compound & space group & system & functional & result \\
\hline
Al$_4$BGaP$_6$ & Cm & - & MS0 & computed minimum direct band gap 1.741 eV \\
LuN$_2$Y & P$\bar{3}$m1 & P = 16 GPa & r²SCAN & reflectance at 589 nm 26.14 %; n(589 nm) 2.803; n(193 nm) 2.439; imaginary refractive index (193 nm) 0.925 \\